Task: estimate the HISS result for ZrNiP [P-6m2].
Answer: average DOS within approximately ±0.2 eV of the Fermi level 0.445 states/eV per atom and Fermi-surface average of v_F 4.994 10⁵ m/s

Task: estimate the r2SCAN result for YTiB4 [Immm].
Answer: calculated energy gap 0.00 eV

Q: What does vdW-DF2 give for AgSbS [C2/m] (at 3 GPa)?
A: The volume per atom is 25.8 Å^3/atom.

Q: What does PBEsol give for Pb2CuO4 [I4/mmm]?
A: The single-crystal elastic constant C33 is 233.1 GPa, the single-crystal elastic constant C44 is 39.04 GPa, the Voigt-Reuss-Hill Poisson ratio ν_VRH is 0.336, the aggregate compressional wave velocity V_P is 4.477 km/s, the v_t (polycrystal) is 2.226 km/s and the Debye temperature Θ_D from the average sound velocity is 317.7 K.